Calculations on the aqueous oxidation of the In-N bond of InCl2(H2O)-NH2 (a cluster model of InN) by H2O2 (3 further explicit waters, etchant at 1 mol/L, multistep oxidation) with B3LYP-D4/C-PCM (remark: this method missed its lab check; the metal has fewer neighbors than in many solids, so may react far more easily than its film; the metal may hold too few waters; ωB97M-V's barriers on metals are below measured ones) yield a Gibbs energy rise at 25 °C (between the two points that set ωB97M-V's barrier) of 126.0 kJ/mol.